DFT results

We ran DFT-PBEsol on GaAl4P4As (space group R3m) and found that its elastic constant C13 is 43.84 GPa, its elastic constant C33 is 162.5 GPa, its elastic constant C44 is 39.86 GPa, its Poisson's ratio (Hill average) is 0.269, its Vickers hardness (empirical estimate) is 6.867 GPa and its longitudinal speed of sound in a polycrystal is 6.927 km/s.

We ran hybrid DFT (HSE06) on Hf2ZrRh (space group P4/mmm) and found that its elastic constant C13 is 90.17 GPa, its elastic constant C33 is 179.9 GPa, its elastic constant C44 is 72.66 GPa, its Poisson's ratio (Hill average) is 0.306, its longitudinal speed of sound in a polycrystal is 4.248 km/s and its transverse speed of sound in a polycrystal is 2.244 km/s.

We ran DFT-PBEsol on aluminum niobate (space group I41md) and found that its elastic constant C13 is 152.3 GPa, its elastic constant C33 is 451.8 GPa, its elastic constant C44 is 109.5 GPa, its Poisson's ratio (Hill average) is 0.287, its longitudinal speed of sound in a polycrystal is 8.599 km/s and its transverse speed of sound in a polycrystal is 4.701 km/s.

We ran DFT-PBEsol on Cd3Mg3S2Se4 (space group P3m1) and found that its elastic constant C13 is 38.19 GPa, its elastic constant C33 is 78.57 GPa, its elastic constant C44 is 13.60 GPa, its Poisson's ratio (Hill average) is 0.366, its longitudinal speed of sound in a polycrystal is 4.150 km/s and its transverse speed of sound in a polycrystal is 1.908 km/s.

When Ti2MnFeRu4 (space group I4/mmm) is calculated with DFT-PBEsol, the elastic constant C13 is 172.6 GPa, the elastic constant C33 is 369.7 GPa, the elastic constant C44 is 129.8 GPa, the largest spin moment on one atom is 3.036 μB, the Poisson's ratio (Hill average) is 0.289 and the longitudinal speed of sound in a polycrystal is 6.413 km/s.

When EuRhGa (space group P4/nmm) is calculated with DFT-PBEsol, the elastic constant C13 is 38.02 GPa, the elastic constant C33 is 88.24 GPa, the elastic constant C44 is 18.91 GPa, the largest spin moment on one atom is 6.787 μB, the Poisson's ratio (Hill average) is 0.293 and the longitudinal speed of sound in a polycrystal is 3.414 km/s.

When AgCuAl2Te4 (space group I-42m) is calculated with HISS, the elastic constant C13 is 41.49 GPa, the elastic constant C33 is 71.05 GPa, the elastic constant C44 is 29.12 GPa, the Poisson's ratio (Hill average) is 0.312, the longitudinal speed of sound in a polycrystal is 3.956 km/s and the transverse speed of sound in a polycrystal is 2.069 km/s.

We ran rVV10 on Ca3BiBrCl2 (space group P4/mmm) and found that its elastic constant C13 is 10.33 GPa, its elastic constant C33 is 80.43 GPa, its elastic constant C44 is 14.44 GPa, its Poisson's ratio (Hill average) is 0.241, its longitudinal speed of sound in a polycrystal is 4.081 km/s and its transverse speed of sound in a polycrystal is 2.383 km/s.

We ran DFT (LDA) on ZnSiN2 (space group I-42d) and found that its elastic constant C13 is 182.9 GPa, its elastic constant C33 is 313.0 GPa, its elastic constant C44 is 180.1 GPa, its Poisson's ratio (Hill average) is 0.269, its longitudinal speed of sound in a polycrystal is 8.800 km/s and its transverse speed of sound in a polycrystal is 4.948 km/s.

We ran DFT-PBEsol on Ir3Zn (space group P4/mmm) and found that its elastic constant C13 is 209.7 GPa, its elastic constant C33 is 353.3 GPa, its elastic constant C44 is 136.2 GPa, its Poisson's ratio (Hill average) is 0.288, its longitudinal speed of sound in a polycrystal is 4.950 km/s and its transverse speed of sound in a polycrystal is 2.703 km/s.

We ran WC on KAlSbH (space group R3m) and found that its elastic constant C13 is 9.13 GPa, its elastic constant C33 is 42.74 GPa, its elastic constant C44 is 10.40 GPa, its Poisson's ratio (Hill average) is 0.255, its longitudinal speed of sound in a polycrystal is 3.999 km/s and its transverse speed of sound in a polycrystal is 2.293 km/s.

When Rh2ZnAl (space group P4/mmm) is calculated with DFT-PBEsol, the elastic constant C13 is 151.4 GPa, the elastic constant C33 is 312.3 GPa, the elastic constant C44 is 120.5 GPa, the Poisson's ratio (Hill average) is 0.284, the longitudinal speed of sound in a polycrystal is 6.055 km/s and the transverse speed of sound in a polycrystal is 3.323 km/s.